First-principles data

BaSm₂O₃ (P3̄m1), fixed BaLa₂O₃ cell by GGA-PBEsol => wavenumber of the lowest-lying optical phonon at the Brillouin zone centre (negative if imaginary) 67.26 cm⁻¹